First-principles data

Task: estimate the r²SCAN+D3(BJ)-ATM result for the (110) surface of tetragonal Ta4Ru3Al (P4/mmm, #123) (6.3 Å film).
Answer: electronic DOS in a window of about ±0.2 eV centered on the Fermi energy 0.620 states/eV per atom

Q: What does DFT-r2SCAN give for the (101) surface of tetragonal Ba4Sr4Ca5 (I4/m, #87) (16.5 Å film)?
A: The electronic DOS in a window of about ±0.2 eV centered on the Fermi energy is 1.408 states/eV per atom.

Task: estimate the DFT-PBEsol result for orthorhombic Mn2Fe2Co3 (Imm2, #44) (remark: doubtful).
Answer: electronic DOS in a window of about ±0.2 eV centered on the Fermi energy 1.415 states/eV per atom, spin polarisation near the Fermi level -20.22 %, Voigt–Reuss–Hill shear modulus 142.2 GPa, E_VRH 350.5 GPa, largest local spin magnetic moment μ_spin 1.581 μ_B and Voigt-Reuss-Hill Poisson ratio ν_VRH 0.232

Q: What does DFT (LDA) give for tetragonal Sc5ZrIn4 (P4/mmm, #123)?
A: The electronic DOS in a window of about ±0.2 eV centered on the Fermi energy is 0.851 states/eV per atom.

Task: estimate the DFT-PBEsol result for the (001) surface of MgV5Ru6 (Immm) (6.3 Å film).
Answer: electronic DOS in a window of about ±0.2 eV centered on the Fermi energy 1.102 states/eV per atom

Task: estimate the HSE12s result for the (100) surface of monoclinic CaZn3Ge2 (C2/m, #12) (7.2 Å film).
Answer: electronic DOS in a window of about ±0.2 eV centered on the Fermi energy 0.217 states/eV per atom

Q: What does SOGGA give for the (100) surface of tetragonal YTiIr2Al (I-4m2, #119) (4.0 Å film) (remark: doubtful)?
A: The electronic DOS in a window of about ±0.2 eV centered on the Fermi energy is 0.764 states/eV per atom.

Q: What does DFT-PBEsol give for the (110) surface of cubic AgAuSn (F-43m, #216) (9.0 Å film) (remark: doubtful)?
A: The electronic DOS in a window of about ±0.2 eV centered on the Fermi energy is 0.283 states/eV per atom.